Calculated properties

Formula & System & Functional & Remark & Result \\
\hline
an N vacancy with added F near the interface of SiO2 on GaN(1-100) & 0.5 Å into the GaN from interface 1 & TASK & one site in one model; the same calculation in HSE06 missed its lab check & thermodynamic charge transition level ε(+2/0) referenced to the GaN valence band maximum 1.37 eV \\
interstitial O in the near-interface region of the Al₂O₃/GaN(0001) system & 2.9 Å into amorphous Al₂O₃ from interface 2 (N face, (000-1), of GaN against Al₂O₃), bonded to 2 Al + 1 O at charge 0 and to 4 Al at charge -2 & HSE06 & one site in one model; its depth differs with its charge; this method missed its lab check & thermodynamic charge transition level ε(0/-2) referenced to the GaN valence band maximum 1.02 eV; distance below the GaN CBM of the Fermi level at which charge states 0 and -2 have equal formation energy 2.19 eV; Fermi level above the amorphous Al₂O₃ VBM at which charge states 0 and -2 have equal formation energy 2.15 eV; EC − Et (0/-2, a-Al₂O₃) 3.29 eV \\